Simulation summary

Task: estimate the HSE06 result for neutral Cᵢ in Ni₄PdPt₄Fe₃ (Pm) (24-atom simulation cell, with respect to the elemental phases) (remark: doubtful: it includes the strain energy of another functional's geometry).
Answer: energy of formation 2.38 eV

Task: estimate the r²SCAN result for neutral v_Pd in In₃Pd₄Hf (I4/mmm) (simulation box of 32 atoms).
Answer: average displacement of first-nearest-neighbor atoms away from the defect site -0.037 angstrom and maximum displacement of a host atom from its unrelaxed position 0.100 angstrom

Task: estimate the AM05 result for neutral v_Mg in MgCsBr₃ (P6₃/mmc) (simulation box of 30 atoms) (remark: doubtful: the moment doesn't fit the electron count, so bands are partly filled on this k-mesh).
Answer: calculated largest spacing between adjacent energy levels near the Fermi level 4.223 eV and calculated energy of the lowest unoccupied state relative to the highest occupied state 0.000 eV

Task: estimate the PBEsol result for a thin (010)-oriented layer of In₂Sc₃Se₆ (approximately 12 Å thick, indexed in the ordered unit cell, with Al on the outermost In sites).
Answer: mean density of states in a window of roughly ±0.2 eV centred on EF 0.371 states/eV per atom

Q: What does HSE06 give for AgNaBeSiSe₄ (I4̄) (remark: doubtful: the cell and its end members may not have kept one structure)?
A: The formation energy referenced to the I4̄ phases of BeAg₂SiSe₄ and BeNa₂SiSe₄ is 19.56 meV atom⁻¹.

Q: What does DD-RSH-CAM give for Ba_Rb in VKRb₂OF₅ (I4mm) (on 1 of 6 sublattice sites) (remark: doubtful)?
A: The calculated largest spacing between adjacent energy levels near the Fermi level is 3.769 eV.

Task: estimate the PBEsol result for La₅As₄Bi (I4/mmm).
Answer: bulk modulus B 66 GPa

Task: estimate the HSE06 result for a Cu₅Mo(1 1 0) slab (P4/mmm) (3.6-Å-thick slab).
Answer: electron work function 4.43 eV

Task: estimate the PBEsol result for Sc₅As₃ (P6₃/mcm).
Answer: mean density of states in a window of roughly ±0.4 eV centred on EF 0.751 states/eV per atom

Q: What does LDA give for PdPt₂Ge₄ (R3̄m) (remark: doubtful: it includes the strain energy of another functional's geometry)?
A: The ΔEf is -0.38 eV/atom.

Task: estimate the PBEsol result for ZnAgCr₄Te₅Se₃ (Cm).
Answer: total magnetic moment per atom 0.81 μB/atom

Q: What does r²SCAN give for Sb_Mn in SnMnLi₂Se₄ (I4̄) (on 1 of 4 sublattice sites)?
A: The a is 5.960 angstrom, the unit-cell edge length c is 11.83 angstrom, the mean dopant–neighbour distance over the 4 closest atoms is 2.776 angstrom and the atomic volume change ΔΩ/Ω0 is 2.885 %.

Q: What does optPBE-vdW give for neutral v_Pt in Au₁₃Pt₂ (P1̄) (simulation box of 30 atoms)?
A: The mean density of states in a window of roughly ±0.4 eV centred on EF is 0.312 states/eV per atom.

Task: estimate the HSE12s result for a sheet of BeTlSbCl6 (P3) (2 layers) (remark: doubtful).
Answer: hole effective mass (harmonic mean over directions) 3.227 m₀

Task: estimate the r²SCAN result for a free-standing 2D crystal of W₂NbS₃Te₃ (Cm) (layer count 1).
Answer: mean density of states in a window of roughly ±0.2 eV centred on EF 0.403 states/eV per atom

Q: What does PBEsol+U give for Mn_Cr in AuCrF₆ (R3̄) (on 1 of 4 sublattice sites)?
A: The net spin magnetization integrated over the cell is 5 μB and the largest local magnetic moment (spin contribution) is 2.893 μB.

Q: What does WC give for a Cu₂Ni(0001) slab (P3̄m1) (18.4-Å-thick slab)?
A: The mean density of states in a window of roughly ±0.2 eV centred on EF is 0.609 states/eV per atom.

Q: What does vdW-DF give for a RhAgRb₂Cl₆(1 1 0) slab (Fm3̄m) (10.5-Å-thick slab)?
A: The VBM depth below vacuum is 5.79 eV.

Q: What does PBEsol give for Bi_Te (next to 4 Hg) in ZnHg₂Te₃ (I4̄m2) (on 1 of 15 sublattice sites)?
A: The substitution energy E_sub is 1.27 eV.

Task: estimate the v2-sregTM result for AuAsTe (C2/m).
Answer: mean density of states in a window of roughly ±0.2 eV centred on EF 0.302 states/eV per atom

Task: estimate the r²SCAN+SOC result for ordered Cu₂GeSe₀.₅S₀.₅Te₂ (Cm) (remark: doubtful: it includes the strain energy of another functional's geometry).
Answer: formation energy referenced to the Imm2 phases of Cu₂GeSeTe₂ and Cu₂GeSTe₂ 1.254 meV atom⁻¹

Q: What does MACE-MPA-0 (machine-learned potential) give for S_C (site 6 of 6) in ordered Ge₁.₅Si₂.₅C₃ (P1) (on 1 of 12 sublattice sites)?
A: The substitution energy E_sub is 0.31 eV.

Task: estimate the r²SCAN result for Rh₆ZrSc (P4/mmm).
Answer: a 5.542 angstrom, unit-cell edge length c 3.917 angstrom, mass per unit volume 10.40 g/cm3, mean nearest-neighbor separation 2.765 angstrom and mean bond length at the Zr site for 12-fold coordination 2.774 angstrom

Q: What does HSE06 give for an InRh₄Mg₅(1 1 0) slab (P4/mmm) (4.4-Å-thick slab)?
A: The mean density of states in a window of roughly ±0.2 eV centred on EF is 0.526 states/eV per atom.